First-principles data

PdPt5 (C2/m), -1.5% uniaxial strain along [010]; EAM (force field); elastic strain energy: 2.203 meV atom⁻¹; applied uniaxial stress (σ > 0 for tension): -3.190 GPa
Al5As4Sb (Imm2, orthorhombic), +3.6% biaxial strain parallel to (001); DFT (r2SCAN); elastic strain energy: 20.27 meV atom⁻¹; mean in-plane stress (negative in compression): 3.607 GPa
ZnSe (P42/mnm), +1.5% biaxial strain in the (100) plane, other dimensions held; DFT (PBEsol); effective mass of electrons: 0.10 m_e; vs lab value: unstrained ZnSe (cubic, F-43m): electron mass = 0.16 m_e
InSeCl (Pmmn); MS1 (remark: doubtful: it includes the strain energy of another functional's geometry); ΔHf: -0.76 eV per atom
Ga3O (P6322); DFT (PBEsol); V/N: 15.3 A^3/atom
Na2BeGeP2 (P3m1); DFT (PBEsol); hole conductivity effective mass (directional harmonic mean): 0.663 m_e; shear modulus (VRH average): 24.77 GPa; Young's modulus (Voigt–Reuss–Hill average): 63.20 GPa; elastic tensor component C11: 138.7 GPa; elastic tensor component C12: 32.85 GPa
In2Cu2BiSb (P-4m2, tetragonal), at 4 GPa; optB88-vdW (remark: doubtful: the k-mesh, or the interpolation on it, may be too coarse); D(E) averaged from about 0.2 eV below to about 0.2 eV above EF: 0.496 states/eV per atom
Mg2ZnS2Te (P3m1, trigonal); DFT (r2SCAN); V/N: 19.8 A^3/atom
H8N2ClF (F-43m, cubic); BEEF-vdW; V/N: 8.5 A^3/atom
Nb5B6 (Cmmm, orthorhombic), -2.4% biaxial strain parallel to (100); LAK; D(E) averaged from about 0.4 eV below to about 0.4 eV above EF: 0.241 states/eV per atom
C6H8Cl2N2Ni (P2/c, monoclinic); r2SCAN+rVV10; V/N: 10.7 A^3/atom
PtCo4Ni (P3m1, trigonal); MS-PBEl; calculated E_gap: 0.00 eV